{"compound": "ZnS", "space_group": "P6₃mc, no. 186", "system": "I_2 stacking fault on (0001)", "method": "LDA on r2SCAN geometries", "electron potential energy discontinuity at the fault, positive if higher on the cation-face side [eV]": -0.008}
{"compound": "GaAs", "space_group": "F-43m, no. 216", "system": "embedded four-layer slab with hexagonal stacking on (111), both boundaries taken together", "method": "HSE06 on r2SCAN geometries", "electron potential energy discontinuity at the fault, positive if higher on the cation-face side [eV]": 0.008}
{"compound": "GaN", "space_group": "P6₃mc, no. 186", "system": "I1-type BSF on (0001), in-plane biaxial strain of +2% (positive = tensile)", "method": "LDA on r2SCAN geometries", "electron potential energy discontinuity at the fault, positive if higher on the cation-face side [eV]": -0.117}
{"compound": "SiC", "space_group": "F-43m, no. 216", "system": "intrinsic SF on (111), in-plane biaxial strain of −2% (negative = compressive)", "method": "LDA on r2SCAN geometries", "electron potential energy discontinuity at the fault, positive if higher on the cation-face side [eV]": 0.206}
{"compound": "InAs", "space_group": "F-43m, no. 216", "system": "(111) extrinsic stacking fault", "method": "LDA on r2SCAN geometries", "electron potential energy discontinuity at the fault, positive if higher on the cation-face side [eV]": 0.015}